{"formula": "MgPt3O8 (magnesium platinum oxide)", "sg": "No. 166", "xc": "r²SCAN+rVV10", "imaginary part of the interband dielectric function at 0.5 eV": 19, "imaginary part of the interband dielectric function at 0.75 eV": 6.4, "imaginary part of the interband dielectric function at 1 eV": 4.2, "imaginary part of the interband dielectric function at 1.25 eV": 4.0, "imaginary part of the interband dielectric function at 1.5 eV": 2.7, "imaginary part of the interband dielectric function at 2 eV": 1.8}